Computed values

According to rev-vdW-DF2//r²SCAN+rVV10, the reaction N-H* + MoOCl4 → N-MoCl4(OH)* on NH-covered TiN(111) with one group on every site that the next nitrogen layer would occupy (slab cell with a surface area of 0.93 nm²) (remark: not checked against measurements) has an E(adsorbed products) − E(separated reactants) of -0.85 eV.

At the transition-state theory on ωB97M-V//r²SCAN+rVV10 level, the reaction [C6H5N]H* + Hf(NMe2)4 → [C6H5N]Hf(NMe2)3* + HNMe2 (Hf(NMe2)4 = tetrakis(dimethylamido)hafnium) at a full inhibitor layer of aniline (bound by aniline → C6H6N* + H*; 1.7 per nm²) on bare a-HfO2 (lateral cell area 1.19 nm², under 10 Pa of gas) (remark: not checked against measurements; one patch of a glass that a learned potential made; with estimated vibrations) shows a log10 of the net rate per site in s⁻¹ at 150 °C, ignoring competing reactions of -12.9, a log10 of the net rate per site in s⁻¹ at 250 °C, ignoring competing reactions of -9.0 and a log10 of the net rate per site in s⁻¹ at 350 °C, ignoring competing reactions of -8.4.

At the optB88-vdW//r²SCAN+rVV10 level, tricarbonyl(trimethylenemethane)ruthenium adsorbed on a full inhibitor layer of aniline (bound by aniline → C6H6N* + ½ H2; 2.7 per nm²), less one molecule per cell, on bare W(110) surface (slab cell with a surface area of 1.48 nm²) (remark: not checked against measurements) shows a non-dissociative adsorption energy (negative if bound) of -2.50 eV.

At the transition-state theory on r²SCAN+rVV10 level, the reaction Mn(EtCp)2 → C14H17Mn* + H* (by C-H scission; Mn(EtCp)2 = bis(ethylcyclopentadienyl)manganese) on bare Ru(0001) surface (lateral cell area 1.01 nm², under 10 Pa of gas) (remark: this method missed its lab check on sticking probabilities; crowded by its periodic images; the adsorbed molecule has a nearly broken bond) shows an Arrhenius activation energy for reaction from the adsorbed state (250 °C) of 0.18 eV, a log10 A (s⁻¹), reaction from the adsorbed state, 250 °C of 13.1 and a log10 k_fwd (k_fwd in s⁻¹, adsorbed reactant) at 250 °C of 11.3.